First-principles data

* (La, N) co-substituted perovskite SrZrO3 (1 La on Sr sites and 1 N on O sites per 8 formula units), lowest in energy of the configurations tested, no applied stress, space group Pm, referred to pseudocubic axes a ≤ b ≤ c: DFT-PBEsol (remark: not checked against measurements; includes local shifts around the defects) average polar displacement of Zr along a 0.000 Å, site-averaged Zr polar displacement δb 0.006 Å, average polar shift of Zr in the c direction 0.000 Å